r²SCAN run on monoclinic Sc5C(20-1) slab (space group C2/m, No. 12) finished: work function Φ = 3.28 eV
r²SCAN run on cubic AuNb6Ta(111) slab (space group Pm-3, No. 200) finished: work function Φ = 3.78 eV
r²SCAN run on hexagonal Al3AuNb2(10-10) slab (space group P6_3/mmc, No. 194) finished: work function Φ = 4.18 eV
r2SCAN+rVV10 run on α-hafnium(20-21) slab finished: work function Φ = 3.94 eV; vs observed: Hf (P63/mmc): work function 3.9 eV (commercially pure, 0.2-3% Zr)
r²SCAN run on L12 Pd3V(111) slab finished: work function Φ = 4.70 eV
DFT-LDA run on hexagonal ZnPdBa(11-24) slab (space group P6_3/mmc, No. 194) finished: work function Φ = 3.00 eV
GGA-PBEsol run on monoclinic Ti4GeSi3(100) slab (space group P2_1/m, No. 11) finished: work function Φ = 4.02 eV
r²SCAN run on orthorhombic MoNbB(061) slab (space group Cmcm, No. 63) finished: work function Φ = 4.48 eV
DFT-LDA run on Zr3RuO (space group Cmcm), (130) surface finished: work function Φ = 4.11 eV
GGA-PBEsol run on tetragonal Au2ZnO4(001) slab (space group I4_1/amd, No. 141) finished: work function Φ = 6.21 eV
r²SCAN run on tetragonal WNb4Si3(100) slab (space group I4/mcm, No. 140) finished: work function Φ = 4.24 eV
r2SCAN+rVV10 run on cubic AuCu7(110) slab (space group Fm-3m, No. 225) finished: work function Φ = 4.66 eV
r²SCAN run on SmIr3B2 (space group P6/mmm), (11-22) surface finished: work function Φ = 4.02 eV
r²SCAN run on Zr5ZnSb3 (space group P63/mcm), (11-22) surface finished: work function Φ = 3.82 eV
GGA-PBEsol run on orthorhombic Ta2TiC3(010) slab (space group Immm, No. 71) finished: work function Φ = 3.67 eV
r²SCAN run on MnCoAl5 (space group P4/mmm), (113) surface finished: work function Φ = 4.43 eV